With GGA-PBEsol, we obtain for Si2GeO6 (#5) (+0.8% biaxial strain in the (001) plane) an average electron effective mass of 0.53 m₀. Calculations on CaSrAsI (#25) with r²SCAN yield an average electron effective mass of 0.31 m₀. With r²SCAN, we obtain for KBiHf2S6 (P4/mmm) an average electron effective mass of 0.33 m₀. Calculations on cubic zirconium dioxide (#225) (at 10 GPa) with GGA-PBE yield an average electron effective mass of 0.77 m₀. Calculations on tetragonal double perovskite GaSr2SbO6 with GGA-PBE yield an average electron effective mass of 0.31 m₀. With GGA-PBEsol, we obtain for Sr2HfTiO6 (I4/m) (-0.5% biaxial strain in the (001) plane) (remark: doubtful) an average electron effective mass of 0.77 m₀. Calculations on ScInN2 (R-3m) with WC yield an average electron effective mass of 0.70 m₀. With GGA-PBEsol, we obtain for TiSiC2 (#186) an average electron effective mass of 0.66 m₀.